Simulation summary

r2SCAN meta-GGA predicts that the (110) surface of Cs2PtAs2 (space group Cmcm) has a surface energy of 0.2 J/m². r2SCAN meta-GGA gives carbon at an interstitial site in L12 AlCu3 a binding energy of one added C atom of -2.47 eV, a volume that one added C atom takes up of 9.5 Å³ and a change of the cell's net moment with one C atom added of 0.00 μB. DFT-LDA predicts that ordered TiGe0.5Si1.5 (space group C2221) has a bulk modulus of 153 GPa. r2SCAN meta-GGA gives the (110) surface of Pd2ZrIn (space group Fm-3m) a work function of 4.0 eV. r2SCAN meta-GGA gives ReRb3N3 (space group P21/c) a density of 5.24 g/cm³, an energy above competing phases of -21 meV/atom and a cohesive energy of 3.88 eV/atom. r2SCAN meta-GGA gives GaCuBa2(0001) surface (space group R3m) (remark: on (0001), N next to Ba, H to Ba and Ga) an energy of NH3's fragments side by side in r2SCAN of -0.83 eV. the study of adsorption in BEEF-vdW (on RPBE's structures) predicts that Ga3Fe7(5 1 0) surface (space group C2/m) has a spread of the adsorption energy of O over BEEF-vdW's ensemble of 0.21 eV. r2SCAN meta-GGA predicts that Fe7Re2 (space group P-3m1) has a bulk modulus of 220 GPa. r2SCAN meta-GGA gives VAs (space group P63/mmc) (NM calculation) an energy of formation of -0.5 eV per atom. r2SCAN+rVV10 gives Zn2HgSe2S (space group Cmc21) a shear modulus of 24 GPa and a Young's modulus of 64 GPa. HSE06 hybrid DFT predicts that CsAlTe3 (space group P21/c) has a theoretical band gap of 2.1 eV. GGA-PBEsol predicts that the (331) surface of CeIr2 (space group Fd-3m) has a surface energy of 2.1 J/m².